Calculated properties

| compound | system | theory | remark | P(attacked)–O(leaving) distance [angstrom] | internuclear distance r between the attacked phosphorus and the chlorine of the attacking molecule [angstrom] | separation of the migrating hydrogen from the molecule-derived chlorine [angstrom] | O(leaving)–H(transferred) distance [angstrom] |
|---|---|---|---|---|---|---|---|
| amorphous Si28B6P4O75 (BPSG, 3 B : 2 P : 14 Si) | reaction P-O + HCl → P-Cl + H-O of one molecule with one P-O bond, at one 1.57 Å bond picked as typical, with the attacked P bonded to 4 O, and the leaving O to 1 P and 1 Si at an angle of 123° to the bond, in the product | r²SCAN+rVV10 | the glass is a bond-switching model | 2.72 | 2.00 | 3.05 | 0.97 |